First-principles data

MgCd$_{3}$Sn$_{4}$O$_{8}$ (P3m1); WC; computed minimum direct energy gap: 0.954 eV